DFT results

r2SCAN gives a Ni5Si(10-10) slab in P-62m, no. 189 (14.7 Å thick layer) a surface energy σ of 2.6 J/m2.
r2SCAN gives a BaAg2Al(11-20) slab in R-3m, no. 166 (11.4 Å thick layer) a surface energy σ of 0.8 J/m2.
PBEsol gives an Yb3Co(100) slab in Pnma, no. 62 (3.6 Å thick layer) a surface energy σ of 0.9 J/m2.
PET-OMAD-S (machine-learned potential) gives a CaCuPtGe2(100) slab in I-4m2, no. 119 (8.4 Å thick layer) a surface energy σ of 1.0 J/m2.
PBEsol gives a VRu4Ge3(100) slab in I4/mmm, no. 139 (6.3 Å thick layer) a surface energy σ of 1.6 J/m2.
r2SCAN gives a (110)-oriented surface of lithium cadmium borate (LiCdBO3) in P-1, no. 2 (13.1 Å thick layer) a surface energy σ of 1.0 J/m2.
PET-MAD-S 1.6 (machine-learned potential) gives a CdGaAsS(11-20) slab in R3m, no. 160 (12.1 Å thick layer) a surface energy σ of 0.5 J/m2.
HISS gives a Ru3Ir(10-10) slab in P63/mmc, no. 194 (9.3 Å thick layer) (remark: doubtful: it includes the strain energy of another functional's geometry) a surface energy σ of 3.5 J/m2.